Computed values

compound	case	method	remark	result
amorphous Ta2O5 surface with an OH density of 4.7 nm⁻²	reaction O-H* + Ru(C6H6)(chd) → O-Ru(chd)(C6H6·H)* (Ru(C6H6)(chd) = (benzene)(1,3-cyclohexadiene)ruthenium), A = 1.27 nm², P = 10 Pa	transition-state theory on ωB97M-V//r²SCAN+rVV10	r2SCAN+rVV10 missed its lab check on sticking probabilities; a lower path may exist; one patch of a glass that a learned potential made; the product can fall back, so it assumes a further step that takes 1 s; the slab has a lower form; with estimated vibrations	base-10 logarithm of the per-site net rate in s⁻¹ at 150 °C, assuming no competing reactions -10.2; base-10 logarithm of the per-site net rate in s⁻¹ at 250 °C, assuming no competing reactions -10.3; base-10 logarithm of the per-site net rate in s⁻¹ at 350 °C, assuming no competing reactions -11.1; base-10 logarithm of the per-site net rate in s⁻¹ at 450 °C, assuming no competing reactions -11.6
clean Mo(110)	reaction GaMe3 → C3H8Ga* + H* (by C-H scission; GaMe3 = trimethylgallium) at a full inhibitor layer of aniline (bound by aniline → C6H6N* + ½ H2; 2.6 per nm²), A = 1.54 nm², P = 10 Pa	transition-state theory on rev-vdW-DF2//r²SCAN+rVV10	not checked against measurements; the inhibitors move aside, over an unknown barrier; with estimated vibrations	base-10 logarithm of the per-site net rate in s⁻¹ at 150 °C, assuming no competing reactions -17.1; base-10 logarithm of the per-site net rate in s⁻¹ at 250 °C, assuming no competing reactions -14.1; base-10 logarithm of the per-site net rate in s⁻¹ at 350 °C, assuming no competing reactions -12.0